Calculated properties

α-quartz SiO2(0001) with 9.7 geminal silanols per nm², etch step (*O)SiF3 + MeOH(g) → *OH + SiF3(OCH3)(g) (MeOH breaking the last Si-O back bond; once the site has reacted with 1 HF), 1.44 nm² cell
functional: r2SCAN+rVV10
remark: charges from the smooth valence density
Bader charge of the reacting Si atom at the transition state: 3.29 e
Bader charge of the reacting H atom at the transition state: 0.65 e